DFT results

Si–O bond cleavage in SiF3-OGa(OH)2(H2O) (gallium silicate cluster model) by OH⁻ in aqueous solution, 3 extra explicit H2O, [etchant] = 1 M, associative pathway; ωB97M-V/C-PCM//B3LYP-D4 (remark: this method missed its lab check; includes the metal's uptake of water; the metal may hold too few waters; forms with a further bridge, which can be much lower, were left out); ΔG(INT3, adduct) vs. separated reactants at 25 °C: -88.1 kJ/mol; relative Gibbs energy of the post-reaction complex (25 °C, separated reactants as zero): -82.4 kJ/mol